Calculated properties

Formula; Symmetry; System; Theory; Remark; Result
GaCa; #63; r2SCAN-optimized geometry with lattice parameters a < c < b; HSE06 + Boltzmann transport with a constant mean free path; "the same calculation in r2SCAN missed its lab check; the lattice has imaginary phonons at 295 K in one or more functionals; so anisotropic that a polycrystal's value can lie far from the mean"; "weak-field ordinary Hall coefficient at 295 K with the magnetic field along the a axis 17.0 ×10⁻¹⁰ m³/C; normal Hall coefficient at 295 K (low field along b, negative for n-type conduction) -1.12 ×10⁻¹⁰ m³/C; low-field ordinary RH (295 K, H ∥ c) -1.50 ×10⁻¹⁰ m³/C; ordinary ⟨RH⟩ (295 K, B → 0, orientation average) 4.80 ×10⁻¹⁰ m³/C"
Tl3Ca7N2; #65; crystal structure from r2SCAN, cell edges c, a, b in order of increasing length; r2SCAN with spin–orbit coupling + Boltzmann transport with a constant mean free path; "the same calculation in r2SCAN missed its lab check; a component's sign depends on the scattering that is assumed; may not be converged; so anisotropic that a polycrystal's value can lie far from the mean"; "weak-field ordinary Hall coefficient at 295 K with the magnetic field along the a axis -1.49 ×10⁻¹⁰ m³/C; normal Hall coefficient at 295 K (low field along b, negative for n-type conduction) 0.004 ×10⁻¹⁰ m³/C; low-field ordinary RH (295 K, H ∥ c) 19.0 ×10⁻¹⁰ m³/C; ordinary ⟨RH⟩ (295 K, B → 0, orientation average) 5.84 ×10⁻¹⁰ m³/C"
Nb5Si3B; P63/mcm; r2SCAN structure; r2SCAN + Boltzmann transport with a constant mean free path; "this method missed its lab check; the mean Hall coefficient's sign depends on the scattering that is assumed; the bands' parts of the mean Hall coefficient nearly cancel, so unequal scattering could change even its sign"; "weak-field ordinary Hall coefficient at 295 K with the magnetic field along the a axis -1.25 ×10⁻¹⁰ m³/C; low-field ordinary RH (295 K, H ∥ c) 4.69 ×10⁻¹⁰ m³/C; ordinary ⟨RH⟩ (295 K, B → 0, orientation average) 0.726 ×10⁻¹⁰ m³/C"
Hf3Te2; #139; r2SCAN-relaxed structure; HSE06 + Boltzmann transport with a constant mean free path; "the same calculation in r2SCAN missed its lab check; without dispersion, so weakly bound layers or chains may lie too far apart; so anisotropic that a polycrystal's value can lie far from the mean"; "weak-field ordinary Hall coefficient at 295 K with the magnetic field along the a axis 8.20 ×10⁻¹⁰ m³/C; low-field ordinary RH (295 K, H ∥ c) -2.98 ×10⁻¹⁰ m³/C; ordinary ⟨RH⟩ (295 K, B → 0, orientation average) 4.47 ×10⁻¹⁰ m³/C"
PbCdNa2; #216; -; r2SCAN + Boltzmann transport with electron-phonon scattering; this method missed its lab check on Hall coefficients for a constant mean free path; "ordinary Hall coefficient for ωcτ ≪ 1 at 295 K (RH < 0 for electrons) -50.4 ×10⁻¹⁰ m³/C; Hall mobility limited by electron-phonon scattering at T = 295 K 230 cm² V⁻¹ s⁻¹"
TiP-type ZrAs; P63/mmc; r2SCAN structure; r2SCAN with spin–orbit coupling + Boltzmann transport with a constant mean free path; the same calculation in r2SCAN missed its lab check; "weak-field ordinary Hall coefficient at 295 K with the magnetic field along the a axis -13.3 ×10⁻¹⁰ m³/C; low-field ordinary RH (295 K, H ∥ c) -6.41 ×10⁻¹⁰ m³/C; ordinary ⟨RH⟩ (295 K, B → 0, orientation average) -11.0 ×10⁻¹⁰ m³/C"
SnNi2Hf2; #136; r2SCAN-relaxed structure; LAK + Boltzmann transport with a constant mean free path; "the same calculation in r2SCAN missed its lab check; the mean Hall coefficient's sign depends on the scattering that is assumed"; "weak-field ordinary Hall coefficient at 295 K with the magnetic field along the a axis -5.98 ×10⁻¹⁰ m³/C; low-field ordinary RH (295 K, H ∥ c) 10.8 ×10⁻¹⁰ m³/C; ordinary ⟨RH⟩ (295 K, B → 0, orientation average) -0.381 ×10⁻¹⁰ m³/C"
Pt3Nb; #59; r2SCAN-optimized geometry with lattice parameters a < c < b; r2SCAN + Boltzmann transport with a constant mean free path; "this method missed its lab check; so anisotropic that a polycrystal's value can lie far from the mean"; "weak-field ordinary Hall coefficient at 295 K with the magnetic field along the a axis 2.12 ×10⁻¹⁰ m³/C; normal Hall coefficient at 295 K (low field along b, negative for n-type conduction) 5.15 ×10⁻¹⁰ m³/C; low-field ordinary RH (295 K, H ∥ c) 1.82 ×10⁻¹⁰ m³/C; ordinary ⟨RH⟩ (295 K, B → 0, orientation average) 3.03 ×10⁻¹⁰ m³/C"
CdI2-type rhodium ditelluride; -; r2SCAN-relaxed structure; r2SCAN + Boltzmann transport with a constant relaxation time; "this method missed its lab check on Hall coefficients for a constant mean free path; without dispersion, so weakly bound layers or chains may lie too far apart"; "weak-field ordinary Hall coefficient at 295 K with the magnetic field along the a axis 0.061 ×10⁻¹⁰ m³/C; low-field ordinary RH (295 K, H ∥ c) 1.49 ×10⁻¹⁰ m³/C; ordinary ⟨RH⟩ (295 K, B → 0, orientation average) 0.538 ×10⁻¹⁰ m³/C"
Sc3PbB; Pm-3m; r2SCAN structure; HSE06 + Boltzmann transport with a constant relaxation time; "the same calculation in r2SCAN missed its lab check on Hall coefficients for a constant mean free path; the mean Hall coefficient's sign depends on the scattering that is assumed"; ordinary Hall coefficient for ωcτ ≪ 1 at 295 K (RH < 0 for electrons) -43.3 ×10⁻¹⁰ m³/C
TlAuLi2; #216; r2SCAN-relaxed structure; LAK + Boltzmann transport with a constant relaxation time; "the same calculation in r2SCAN missed its lab check on Hall coefficients for a constant mean free path; the lattice has imaginary phonons at 295 K in one or more functionals"; ordinary Hall coefficient for ωcτ ≪ 1 at 295 K (RH < 0 for electrons) 1.26 ×10⁻¹⁰ m³/C
Li2PtGa; F-43m; r2SCAN structure; HSE06 + Boltzmann transport with a constant relaxation time; "the same calculation in r2SCAN missed its lab check on Hall coefficients for a constant mean free path; the mean Hall coefficient's sign depends on the scattering that is assumed"; ordinary Hall coefficient for ωcτ ≪ 1 at 295 K (RH < 0 for electrons) 0.618 ×10⁻¹⁰ m³/C
SrLiGe2; #62; r²SCAN meta-GGA geometry, axes labelled c, a, b from longest to shortest; r2SCAN + Boltzmann transport with a constant relaxation time; "this method missed its lab check on Hall coefficients for a constant mean free path; a component's sign depends on the scattering that is assumed; so anisotropic that a polycrystal's value can lie far from the mean"; "weak-field ordinary Hall coefficient at 295 K with the magnetic field along the a axis -1.26 ×10⁻¹⁰ m³/C; normal Hall coefficient at 295 K (low field along b, negative for n-type conduction) -6.02 ×10⁻¹⁰ m³/C; low-field ordinary RH (295 K, H ∥ c) 2.27 ×10⁻¹⁰ m³/C; ordinary ⟨RH⟩ (295 K, B → 0, orientation average) -1.67 ×10⁻¹⁰ m³/C"
B2 ZrRu; Pm-3m; r2SCAN structure; PBEsol + Boltzmann transport with a constant relaxation time; the same calculation in r2SCAN missed its lab check on Hall coefficients for a constant mean free path; ordinary Hall coefficient for ωcτ ≪ 1 at 295 K (RH < 0 for electrons) 2.80 ×10⁻¹⁰ m³/C
Nb4KO5F; #123; r2SCAN-relaxed structure; PBEsol + Boltzmann transport with a constant mean free path; "the same calculation in r2SCAN missed its lab check; a component's sign depends on the scattering that is assumed; so anisotropic that a polycrystal's value can lie far from the mean"; "weak-field ordinary Hall coefficient at 295 K with the magnetic field along the a axis -3.88 ×10⁻¹⁰ m³/C; low-field ordinary RH (295 K, H ∥ c) -2.07 ×10⁻¹⁰ m³/C; ordinary ⟨RH⟩ (295 K, B → 0, orientation average) -3.28 ×10⁻¹⁰ m³/C"
alpha-thallium metal; -; r2SCAN-relaxed structure; LAK + Boltzmann transport with a constant mean free path; the same calculation in r2SCAN missed its lab check; "weak-field ordinary Hall coefficient at 295 K with the magnetic field along the a axis -0.646 ×10⁻¹⁰ m³/C; low-field ordinary RH (295 K, H ∥ c) -1.29 ×10⁻¹⁰ m³/C; ordinary ⟨RH⟩ (295 K, B → 0, orientation average) -0.859 ×10⁻¹⁰ m³/C"